Simulation summary

the reaction RuCp2* → Ru(cyclo[CCHCHCHCH])(Cp)* + H* on Ru(10-15) precovered with 8.9 CO per nm², 1.69 nm² cell; RPBE//rev-vdW-DF2 (remark: it binds differently on the clean surface); ΔEa,app (covered − clean), with gas-phase reference states: 4.57 eV
*MoF6 → *MoF5 + *F on Mo(110) predosed with oxygen to 10.7 atoms nm⁻², 1.12 nm² cell; optB88-vdW//rev-vdW-DF2 (remark: the same calculation in rev-vdW-DF2 missed its lab check on clean surfaces' barriers; the layer has a lower arrangement that the search missed; the layer rearranges into a higher form than its reference, and a lower one may exist; the clean surface's value is doubtful); ΔEa,app (covered − clean), with gas-phase reference states: 0.92 eV
the reaction MoO2Br2* → MoO2Br* + Br* on Si-terminated Mo3Si(110) precovered with 7.4 Br per nm², 1.35 nm² cell; RPBE//rev-vdW-DF2 (remark: only an estimate, as no saddle converged; it binds differently on the clean surface); ΔEa,app (covered − clean), with gas-phase reference states: 4.93 eV
CH3CH2I* → C2H5* + I* on EtCp-precovered Rh(111) (1.9 EtCp/nm²), 1.57 nm² cell; optB88-vdW//rev-vdW-DF2 (remark: the same calculation in rev-vdW-DF2 missed its lab check on clean surfaces' barriers; the clean surface's cell may differ in width); ΔEa,app (covered − clean), with gas-phase reference states: 0.11 eV
the reaction CH3* → CH2* + H* on Si-terminated PtSi(011) (axes b < a < c) precovered with 15.8 Si per nm², 1.58 nm² cell; optB88-vdW//rev-vdW-DF2 (remark: the same calculation in rev-vdW-DF2 missed its lab check on clean surfaces' barriers; the barrier may be too high, as the path starts above the reactants' lowest state; the surface itself rearranges; the search may have missed a lower arrangement of the layer); ΔEa,app (covered − clean), with gas-phase reference states: 0.33 eV
formation of 2 OH_ads from H2O2_ads on the Ir(111) surface initially covered with 1.9 × 10¹⁴ Cp per cm², 1.61 nm² cell; optB88-vdW//rev-vdW-DF2 (remark: the same calculation in rev-vdW-DF2 missed its lab check on clean surfaces' barriers; the layer has a lower arrangement that the search missed; the clean surface's cell may differ in width); ΔEa,app (covered − clean), with gas-phase reference states: -0.09 eV
reaction Co(acac)2* → Co(CH3C(O)CHC(CH2)O)(acac)* + H* on Si-terminated CoSi2(111) precovered with 2.7 acac per nm², 1.49 nm² cell, acac: acetylacetonate; optB88-vdW//rev-vdW-DF2 (remark: the same calculation in rev-vdW-DF2 missed its lab check on clean surfaces' barriers; the barrier may be far too high, as the path may not begin at the reactant's lowest pose; the surface itself rearranges; the layer rearranges into a higher form than its reference, and a lower one may exist; the search may have missed a lower arrangement of the layer; it binds differently on the clean surface); ΔEa,app (covered − clean), with gas-phase reference states: 2.27 eV
the reaction WO2Cl2* → WO2Cl* + Cl* on Si-terminated tetragonal WSi2(112) precovered with 12.9 O per nm², 1.24 nm² cell; rev-vdW-DF2 (remark: this method missed its lab check on clean surfaces' barriers; the surface itself rearranges; may include a further rebuilding of the surface; it binds differently on the clean surface); ΔEa,app (covered − clean), with gas-phase reference states: 2.21 eV
reaction Ru(C6H6)(chd)* → Ru(chd)* + C6H6* on Al-terminated RuAl(100) precovered with 1.2 chd per nm², 1.61 nm² cell, chd: 1,3-cyclohexadiene; optB88-vdW//rev-vdW-DF2 (remark: the same calculation in rev-vdW-DF2 missed its lab check on clean surfaces' barriers; DFT didn't follow the whole path; the clean surface's value is doubtful; it binds differently on the clean surface); ΔEa,app (covered − clean), with gas-phase reference states: -0.46 eV
SiCl4* → SiCl3* + Cl* step on CsCl-type RuSi(110) with Ru/Si termination and a PF3 precoverage of 3.1 nm⁻², 0.97 nm² cell; optB88-vdW//rev-vdW-DF2 (remark: the same calculation in rev-vdW-DF2 missed its lab check on clean surfaces' barriers; DFT didn't follow the whole path; the clean surface's value is doubtful); ΔEa,app (covered − clean), with gas-phase reference states: 0.21 eV
SiH2I2(ads) → SiHI2(ads) + H(ads) on Si-terminated tetragonal MoSi2(112), PF3-precovered at 4.0 nm⁻², 1.24 nm² cell; r2SCAN+rVV10//rev-vdW-DF2 (remark: the same calculation in rev-vdW-DF2 missed its lab check on clean surfaces' barriers; the layer has a lower arrangement that the search missed; the surface itself rearranges; the layer rearranges into a lower form than its reference; the search may have missed a lower arrangement of the layer; the clean surface was searched harder than the layer; only an estimate, as no saddle converged); ΔEa,app (covered − clean), with gas-phase reference states: 0.80 eV
reaction SiH3CH3* → CH3* + SiH3* on Ni-terminated δ-Ni2Si(100) (axes b < a < c) precovered with 5.7 Cl per nm², 1.05 nm² cell; RPBE//rev-vdW-DF2 (remark: the layer rearranges into a higher form than its reference, and a lower one may exist; the barrier may be too low, as DFT didn't follow the whole path; the clean surface's value is doubtful); ΔEa,app (covered − clean), with gas-phase reference states: 0.88 eV
the reaction Si2Cl6* → SiCl2SiCl3* + Cl* on Si-terminated IrSi(011) (axes b < a < c) precovered with 7.6 Si per nm², 1.57 nm² cell; rev-vdW-DF2 (remark: this method missed its lab check on clean surfaces' barriers; it binds differently on the clean surface); ΔEa,app (covered − clean), with gas-phase reference states: -0.52 eV
reaction Co(tmeda)Cl* → CoCl* + tmeda* on Co/Si-terminated CoSi(100) precovered with 15.4 Si per nm², 1.56 nm² cell, tmeda: tetramethylethylenediamine; r2SCAN+rVV10//rev-vdW-DF2 (remark: the same calculation in rev-vdW-DF2 missed its lab check on clean surfaces' barriers; the saddle has no imaginary mode on a rigid slab; the surface itself rearranges; the layer is metastable; a lower path, on which other bonds change too, may exist; the clean surface was searched harder than the layer; DFT didn't follow the whole path; the saddle is mainly another motion than the bond's breaking; the slab's lower magnetic state isn't used; it binds differently on the clean surface; the clean surface's cell may differ in width); ΔEa,app (covered − clean), with gas-phase reference states: 1.19 eV
the reaction AlCl3* → AlCl2* + Cl* on Al/Sc-terminated Al3Sc(111) precovered with 5.2 I per nm², 1.16 nm² cell; RPBE//rev-vdW-DF2 (remark: the saddle has no imaginary mode on a rigid slab; the layer rearranges into a higher form than its reference, and a lower one may exist; it binds differently on the clean surface); ΔEa,app (covered − clean), with gas-phase reference states: 1.60 eV
reaction SiH3Cl* → SiH2Cl* + H* on Si-terminated MnP-type RhSi(011) (axes b < a < c) precovered with 4.4 PF3 per nm², 1.58 nm² cell; r2SCAN+rVV10//rev-vdW-DF2 (remark: the same calculation in rev-vdW-DF2 missed its lab check on clean surfaces' barriers; it binds differently on the clean surface; the top lies below the separated reactants or products); ΔEa,app (covered − clean), with gas-phase reference states: 0.12 eV
TaBr* dissociation to Ta* + Br* on Al-terminated Al3Ta(110) at a preadsorbed C density of 9.3 nm⁻², 1.4 nm² cell; rev-vdW-DF2 (remark: this method missed its lab check on clean surfaces' barriers; the layer has a lower arrangement that the search missed; the surface itself rearranges; the search may have missed a lower arrangement of the layer; may include a further rebuilding of the surface); ΔEa,app (covered − clean), with gas-phase reference states: -1.94 eV
TiI4* → TiI3* + I* step on Al-terminated Al3Ti(110) at a CH3CH(CH2)CH3 precoverage of 3.6 nm⁻², 1.4 nm² cell; optB88-vdW//rev-vdW-DF2 (remark: the same calculation in rev-vdW-DF2 missed its lab check on clean surfaces' barriers; it binds differently on the clean surface); ΔEa,app (covered − clean), with gas-phase reference states: 2.25 eV
Ni(CH2CHCH2)2* → Ni(CH2CHCH2)(CH2CCH2)* + H* on Cl-precovered, Si-terminated NiSi2(111) (7.8 Cl/nm²), 1.15 nm² cell; rev-vdW-DF2 (remark: this method missed its lab check on clean surfaces' barriers; the surface itself rearranges; the layer rearranges into a higher form than its reference, and a lower one may exist; it binds differently on the clean surface); ΔEa,app (covered − clean), with gas-phase reference states: 3.37 eV
reaction Ni(EtCp)2* → Ni(EtCp)* + (EtCp)* on Ni/Si-terminated NiSi(111) precovered with 2.6 H per nm², 1.54 nm² cell; r2SCAN+rVV10//rev-vdW-DF2 (remark: the same calculation in rev-vdW-DF2 missed its lab check on clean surfaces' barriers; DFT didn't follow the whole path; the clean surface's value is doubtful); ΔEa,app (covered − clean), with gas-phase reference states: 1.13 eV
reaction Si3H8* → SiH3SiH2* + SiH3* on Si-terminated NbSi2(10-12) precovered with 3.9 N(CH3)2 per nm², 1.53 nm² cell; rev-vdW-DF2 (remark: this method missed its lab check on clean surfaces' barriers; the surface itself rearranges; the layer rearranges into a higher form than its reference, and a lower one may exist; only an estimate, as no saddle converged; it binds differently on the clean surface; the clean surface's value is doubtful); ΔEa,app (covered − clean), with gas-phase reference states: 1.75 eV
Ni(CH2CHCH2)2(ad) → Ni(CH2CHCH2)(CH2CHCH)(ad) + H(ad) on Al/Ni-terminated NiAl(110) precovered with C2H5 at 5.3 × 10¹⁴ cm⁻², 0.94 nm² cell; r2SCAN+rVV10//rev-vdW-DF2 (remark: the same calculation in rev-vdW-DF2 missed its lab check on clean surfaces' barriers; the layer has a lower arrangement that the search missed; the layer rearranges into a higher form than its reference, and a lower one may exist; it binds differently on the clean surface); ΔEa,app (covered − clean), with gas-phase reference states: 1.39 eV